{"compound": "amorphous Ga-Zn oxide (Ga:Zn = 1:5)", "system": "Zn atom (bonded to 4 O; 3.14 Å from the defect) at an O vacancy holding one H (charge +1; as H on metal; the missing O was bonded to 4 Zn; nearest metals Zn at 1.8 Å, Zn at 1.9 Å, Zn at 2.6 Å, Zn at 2.7 Å and Zn at 3.1 Å)", "method": "r2SCAN", "remark": "not checked against measurements; a learned potential made the glass; without the cell's charged background, about 0.2 eV higher per unit of positive charge; with the core hole its sign may differ", "initial-state chemical shift of the Zn 1s binding energy from its mean in the defect-free film [eV]": 0.26, "Zn 1s binding energy shift without final-state effects, relative to the same atom in the absence of the defect [eV]": -0.02}
{"compound": "amorphous In-Zn oxide (In:Zn = 1:3)", "system": "Zn atom (with a share of the trapped electrons; neighbours O at 1.98, 2.01 and 2.08 Å; nearest metal In at 2.68 Å; 1.86 Å from the defect) at an O vacancy holding one H (charge -1; as H on metal; the missing O was bonded to 1 In and 3 Zn; nearest metals Zn at 1.9 Å, Zn at 2.0 Å, Zn at 2.1 Å, In at 2.2 Å and Zn at 3.1 Å)", "method": "r2SCAN", "remark": "not checked against measurements; a learned potential made the glass; it may ionize in a larger cell; metals trap two of the electrons, and in HSE06 such forms are almost never as stable as charge +1; without the cell's charged background, about 0.2 eV higher per unit of positive charge; with the core hole its sign may differ", "initial-state chemical shift of the Zn 1s binding energy from its mean in the defect-free film [eV]": 0.58, "Zn 1s binding energy shift without final-state effects, relative to the same atom in the absence of the defect [eV]": 0.42}
{"compound": "a-In-Zn-O (cation ratio In:Zn = 1:2)", "system": "Zn atom (bonded to 4 O; 3.68 Å from the defect) at an O vacancy (charge 0; the missing O was bonded to 2 In and 2 Zn; nearest metals Zn at 1.7 Å, In at 2.1 Å, In at 2.1 Å, Zn at 2.7 Å and Zn at 3.3 Å)", "method": "r2SCAN", "remark": "not checked against measurements; a learned potential made the glass; it may ionize in a larger cell; with the core hole its sign may differ", "initial-state chemical shift of the Zn 1s binding energy from its mean in the defect-free film [eV]": -0.14, "Zn 1s binding energy shift without final-state effects, relative to the same atom in the absence of the defect [eV]": 0.03}
{"compound": "a-Ga-Zn-O (cation ratio Ga:Zn = 1:2)", "system": "Zn atom (bonded to 4 O; 3.88 Å from the defect) at interstitial H (charge -1; as a hydroxyl; nearest metals Zn at 2.4 Å, Zn at 2.4 Å, Ga at 2.5 Å, Zn at 2.9 Å and Zn at 3.1 Å)", "method": "r2SCAN", "remark": "not checked against measurements; a learned potential made the glass; metals trap two of the electrons, and in HSE06 such forms are almost never as stable as charge +1; includes a lasting rearrangement of the glass; without the cell's charged background, about 0.2 eV higher per unit of positive charge; with the core hole its sign may differ", "initial-state chemical shift of the Zn 1s binding energy from its mean in the defect-free film [eV]": 0.06, "Zn 1s binding energy shift without final-state effects, relative to the same atom in the absence of the defect [eV]": 0.22}
{"compound": "amorphous phase of In-Ga-Zn-O with 1:1:4 cation stoichiometry", "system": "Zn atom (bonded to 4 O; 3.24 Å from the defect) at an O vacancy (charge 0; the missing O was bonded to 1 Ga and 2 Zn; nearest metals Ga at 1.5 Å, Zn at 1.7 Å, Zn at 2.2 Å, Zn at 3.1 Å and Zn at 3.2 Å)", "method": "r2SCAN", "remark": "not checked against measurements; a learned potential made the glass; with the core hole its sign may differ", "initial-state chemical shift of the Zn 1s binding energy from its mean in the defect-free film [eV]": 0.24, "Zn 1s binding energy shift without final-state effects, relative to the same atom in the absence of the defect [eV]": 0.02}
{"compound": "a-Ga-Zn-O (cation ratio Ga:Zn = 1:1)", "system": "Zn atom (bonded to 4 O; 3.76 Å from the defect) at an O vacancy (charge +2; the missing O was bonded to 2 Ga and 1 Zn; nearest metals Ga at 2.7 Å, Ga at 3.2 Å, Ga at 3.3 Å, Zn at 3.4 Å and Ga at 3.5 Å)", "method": "r2SCAN", "remark": "not checked against measurements; a learned potential made the glass; includes a lasting rearrangement of the glass; without the cell's charged background, about 0.2 eV higher per unit of positive charge; with the core hole its sign may differ", "initial-state chemical shift of the Zn 1s binding energy from its mean in the defect-free film [eV]": -0.01, "Zn 1s binding energy shift without final-state effects, relative to the same atom in the absence of the defect [eV]": -0.23}
{"compound": "a-In-Zn-O (cation ratio In:Zn = 1:1)", "system": "Zn atom (bonded to 4 O; 3.50 Å from the defect) at interstitial H (charge -1; as H on metal; nearest metals Zn at 1.6 Å, Zn at 1.7 Å, In at 3.3 Å, Zn at 3.5 Å and In at 3.6 Å)", "method": "r2SCAN", "remark": "not checked against measurements; a learned potential made the glass; usually not the lowest form at this charge; without the cell's charged background, about 0.2 eV higher per unit of positive charge; with the core hole its sign may differ", "initial-state chemical shift of the Zn 1s binding energy from its mean in the defect-free film [eV]": -0.12, "Zn 1s binding energy shift without final-state effects, relative to the same atom in the absence of the defect [eV]": -0.17}
{"compound": "InGaZnO4 (amorphous, quench rate = 3 K/ps)", "system": "Zn atom (bonded to 4 O; 3.24 Å from the defect) at an O vacancy holding one H (charge -1; as H on metal; the missing O was bonded to 1 In, 1 Ga and 2 Zn; nearest metals Zn at 1.3 Å, Ga at 1.9 Å, Zn at 1.9 Å, In at 2.6 Å and Ga at 3.2 Å)", "method": "r2SCAN", "remark": "not checked against measurements; a learned potential made the glass; it may ionize in a larger cell; metals trap two of the electrons, and in HSE06 such forms are almost never as stable as charge +1; without the cell's charged background, about 0.2 eV higher per unit of positive charge; with the core hole its sign may differ", "initial-state chemical shift of the Zn 1s binding energy from its mean in the defect-free film [eV]": 0.46, "Zn 1s binding energy shift without final-state effects, relative to the same atom in the absence of the defect [eV]": 0.27}
{"compound": "amorphous phase of In-Ga-Zn-O with 1:3:6 cation stoichiometry", "system": "Zn atom (bonded to 5 O; 3.91 Å from the defect) at an O vacancy with one H 4.0 Å away (charge -1; as H on metal; the missing O was bonded to 2 Ga and 2 Zn; the metals nearest to the vacant site are Ga at 1.3 Å, Zn at 1.8 Å, Zn at 2.0 Å, Zn at 3.1 Å and Ga at 3.6 Å)", "method": "r2SCAN", "remark": "not checked against measurements; a learned potential made the glass; metals trap two of the electrons, and in HSE06 such forms are almost never as stable as charge +1; includes a lasting rearrangement of the glass; without the cell's charged background, about 0.2 eV higher per unit of positive charge; with the core hole its sign may differ", "initial-state chemical shift of the Zn 1s binding energy from its mean in the defect-free film [eV]": -0.13, "Zn 1s binding energy shift without final-state effects, relative to the same atom in the absence of the defect [eV]": -0.08}